DFT results

niobium vanadium carbide Nb4V2C3, (10-10)-oriented film, ~9 Å slab cut parallel to {11-20} of the hexagonal parent structure, with W occupying the outermost Nb sites by r²SCAN → magnetic moment per atom 0.2 μ_B/atom
Co-Ag-Al compound Co3Ag2Al (C2/m), (100) surface, t_film = 4.1 Å by GGA-PBEsol → magnetic moment per atom 0.8 μ_B/atom
Ir-Pt-Al-Co compound Ir4Pt2Al3Co3 (I4/mmm) by PBEsol+SOC → magnetic moment per atom 0.4 μ_B/atom
BaVS3 (Cmc21) by HISS → magnetic moment per atom 0.2 μ_B/atom
Co-Pt-Ni-Cu compound Co2PtNiCu4 (P3m1) by r2SCAN+rVV10 → magnetic moment per atom 0.5 μ_B/atom
Cr3Rh4 (C2/m), (100) surface, 8.2 Å film by r²SCAN (remark: doubtful) → magnetic moment per atom 0.5 μ_B/atom
CoPtCu (I4mm), (100) surface, 5.3 Å film by LDA → magnetic moment per atom 0.7 μ_B/atom
Fe-In-Sn compound Fe3InSn2 (Cmmm) by GGA-PBEsol (remark: not the ground state) → magnetic moment per atom 0.9 μ_B/atom